Relaxed structures from a DFT study of these cases:
- interstitial P in VSi2 (P6222)
- a neutral Si vacancy in VSi2 (P6222)
- P trapped at a vacancy of Si in VSi2 (P6222)
- a neutral V vacancy in VSi2 (P6222)
- P trapped at a vacancy of V in VSi2 (P6222)
- P migration by the interstitial mechanism in VSi2 (P6222); on the way P takes a site of Si and pushes that atom out

They can include metastable forms, forms that only their symmetry keeps from distorting, and reference structures, such as a clean host or a free molecule. Many lattices were held, and may come from another functional. Learned potentials proposed many of the starting structures, and made any amorphous part.

A supercell (1 P, 108 Si and 53 V atoms), relaxed in r2SCAN:
162
Lattice="0 0 12.6569 13.5951 0 0 -6.7976 11.7737 0" pbc="T T T"
Si 1.086 0.612 0.997
Si 5.605 0.636 1.046
V -1.131 1.962 1.043
Si 1.13 3.306 1.018
Si 10.219 3.286 1.046
Si 3.361 4.594 1.041
Si -3.44 8.47 1.049
Si 5.638 8.484 1.047
V 7.929 9.787 1.016
Si 5.684 11.119 1.044
Si 10.165 0.638 1.053
V 3.328 1.968 1.149
V 7.921 1.96 1.06
Si 5.684 3.29 1.064
Si -1.169 4.567 1.054
Si 7.897 4.558 1.053
V 1.124 5.894 1.053
V 5.66 5.886 1.055
V 10.193 5.875 1.053
Si -1.113 7.21 1.051
Si 3.422 7.223 1.051
Si 7.955 7.202 1.053
Si 1.094 8.492 1.054
V -1.164 9.815 1.068
V 3.391 9.812 1.053
Si -3.458 11.084 1.05
Si 1.151 11.136 1.056
Si 6.81 10.445 3.131
Si 2.265 0.547 3.164
Si -0.111 1.325 3.16
Si 4.642 1.325 3.168
Si 9.063 1.277 3.164
Si 6.81 2.673 3.172
Si 11.316 2.672 3.156
P 2.265 2.912 3.164
V 0.026 3.946 3.166
V 4.504 3.946 3.162
V 9.063 3.927 3.164
Si -2.265 5.212 3.166
Si 6.796 5.212 3.162
Si 2.265 5.317 3.164
Si -0.011 6.588 3.164
Si 4.541 6.589 3.164
Si 9.063 6.575 3.164
V -2.268 7.837 3.163
V 6.799 7.837 3.166
V 2.265 7.876 3.164
Si -4.532 9.098 3.164
Si -0.01 9.132 3.169
Si 4.541 9.132 3.159
Si -2.279 10.445 3.197
Si 2.265 10.494 3.164
V -0.028 11.772 3.165
V 4.559 11.771 3.164
V 1.203 1.968 5.18
Si 3.444 0.612 5.331
Si 7.961 0.639 5.275
Si 12.52 0.637 5.282
V 5.662 1.961 5.285
V 10.205 1.961 5.268
Si -1.152 3.29 5.264
Si 3.401 3.306 5.309
Si 7.908 3.286 5.282
Si 1.169 4.594 5.287
Si 5.7 4.567 5.274
Si 10.228 4.558 5.275
V -1.13 5.886 5.273
V 3.406 5.894 5.275
V 7.933 5.876 5.275
Si -3.424 7.202 5.275
Si 1.109 7.222 5.277
Si 5.644 7.21 5.277
Si -1.108 8.484 5.281
Si 3.436 8.493 5.274
Si 7.97 8.471 5.279
V -3.398 9.787 5.311
V 1.139 9.812 5.275
V 5.694 9.815 5.26
Si -5.606 11.085 5.278
Si -1.152 11.119 5.284
Si 3.381 11.136 5.272
Si 1.115 0.643 7.366
Si 5.632 0.639 7.393
Si 10.174 0.64 7.379
V -1.127 1.959 7.373
V 3.403 1.965 7.391
V 7.928 1.96 7.384
Si 1.165 3.272 7.368
Si 5.691 3.288 7.391
Si 10.227 3.28 7.381
Si -1.156 4.557 7.379
Si 3.374 4.575 7.395
Si 7.902 4.559 7.388
V 1.133 5.886 7.384
V 5.667 5.888 7.386
V 10.199 5.878 7.384
Si -1.102 7.205 7.387
Si 3.43 7.216 7.384
Si 7.957 7.199 7.387
Si -3.426 8.469 7.391
Si 1.105 8.49 7.385
Si 5.64 8.489 7.381
V -1.132 9.809 7.393
V 3.404 9.814 7.38
V 7.931 9.801 7.394
Si -3.374 11.111 7.417
Si 1.163 11.137 7.385
Si 5.705 11.13 7.377
V 2.265 0 9.493
Si 0.006 1.273 9.482
Si 4.525 1.272 9.502
Si 9.063 1.273 9.492
Si 6.792 2.643 9.497
Si 11.333 2.643 9.488
Si 2.265 2.654 9.492
V 0.003 3.922 9.486
V 4.528 3.922 9.499
V 9.063 3.917 9.492
Si -2.263 5.193 9.49
Si 2.265 5.199 9.492
Si 6.793 5.193 9.495
Si 0.001 6.572 9.493
Si 4.53 6.572 9.491
Si 9.063 6.564 9.492
V -2.264 7.843 9.493
V 2.265 7.849 9.492
V 6.795 7.843 9.492
Si -4.532 9.115 9.492
Si 0.001 9.121 9.496
Si 4.529 9.121 9.488
Si -2.265 10.495 9.5
Si 2.265 10.493 9.492
Si 6.795 10.495 9.484
V -0.002 11.77 9.498
V 4.533 11.77 9.487
Si 3.416 0.643 11.619
Si 7.951 0.64 11.605
Si 12.493 0.639 11.592
V 1.128 1.965 11.592
V 5.658 1.958 11.611
V 10.198 1.96 11.601
Si -1.159 3.288 11.594
Si 3.366 3.271 11.616
Si 7.899 3.28 11.603
Si 1.156 4.576 11.589
Si 5.686 4.557 11.606
Si 10.223 4.56 11.597
V -1.135 5.888 11.599
V 3.397 5.885 11.6
V 7.927 5.878 11.601
Si -3.426 7.199 11.598
Si 1.102 7.216 11.601
Si 5.633 7.205 11.598
Si -1.111 8.489 11.604
Si 3.425 8.49 11.599
Si 7.957 8.47 11.593
V -3.401 9.802 11.59
V 1.127 9.815 11.604
V 5.662 9.809 11.591
Si -5.69 11.111 11.569
Si -1.173 11.13 11.608
Si 3.368 11.136 11.6
